Formula	Space group	Theory	net spin moment [Bohr magnetons per atom]	experimental value
Fe2AlO4	I-4m2	r2SCAN+U	0.00	-
monoclinic Cr₃Te₄	-	r2SCAN+rVV10	1.43	saturation moment per atom = 0.857 μB (approximate, printed per Cr atom)
Sr₂NiIr	#160	r2SCAN+rVV10	0.00	-
FeH₁₀C₈O₁₂	#2	r2SCAN+U+rVV10	0.13	-
La₃Ti₂O₇	#139	DFT (r2SCAN)	0.00	-
CrTi₂O₅	#2	r2SCAN+U	0.00	-
AgRhF₆	#2	DFT (r2SCAN)	0.25	-
BaNiCl5	Immm	r2SCAN+U+rVV10	0.00	-
VTe₃	#63	r2SCAN+rVV10	0.00	-
BiMnO(AsO₄)	#2	r2SCAN+U	0.00	-
Ru₂O₅	#15	DFT (r2SCAN)	0.00	-
NiVTe₄	#10	r2SCAN+rVV10	0.00	-